Simulation summary

[HSE06] interstitial oxygen in a stack of amorphous Ta2O5 sandwiched between TiN(001) electrodes with 5.2 more O atoms per nm², 1.8 Å from the outermost electrode layer at interface 2, areal density 8.6×10¹³ cm⁻² (remark: one site in one model; includes another atom's leaving its site; not checked against measurements): formation energy at the electrode's Fermi level (against O2 molecules) = -2.74 eV